S1 Se2 Zn3 (Cmc2_1), (100)-oriented surface, slab thickness = 11.7 Å by r2SCAN meta-GGA -> valence band maximum below the vacuum level 6.18 eV
C2 N2 Nb3 Ta1 (Pmm2) by PET-OMat-S (machine-learned potential) -> formation energy -0.73 eV per atom
Cl4 I2 Li3 Na3 (P2/m) by PET-MAD-S 1.6+D3(BJ) (machine-learned potential) -> bulk modulus B 29 GPa
Al4 Co1 Ni1 Pt2 (Amm2), point defect Fe_Ni, 1 in every 4, with +1.5% equibiaxial strain parallel to (001) in the ordered crystal's frame by DFT (PBEsol) -> lattice parameter a 4.331 Å, lattice constant b 5.698 Å, c 8.537 Å, mean distance between the dopant and its 14 nearest neighbours 2.728 Å, relative variation of the volume per atom -0.196 %
As2 Mg1 Sn1 (R3m), (11-20)-oriented surface, slab thickness = 4.3 Å by revPBE (remark: doubtful: it includes the strain energy of another functional's geometry) -> surface energy σ 0.34 J m-2
B2 Fe3 Mn1 (Fmm2), (110)-oriented surface, slab thickness = 3.5 Å by DFT-LDA -> electronic density of states near the Fermi level (within about 0.2 eV) 1.029 states/eV per atom, DOS spin polarization near EF -12.50 %, maximum spin magnetic moment on a single atom 2.214 μ_B
Ga1 In1 Se2 (Cm), free-standing 2D crystal, 1 monolayer by PBE0@PBE (remark: doubtful) -> electron affinity (EA) 3.61 eV
Ag1 Al1 (P-6m2), (11-20)-oriented surface, slab thickness = 8.8 Å by revPBE+D3(BJ) (remark: doubtful) -> electronic density of states near the Fermi level (within about 0.2 eV) 0.417 states/eV per atom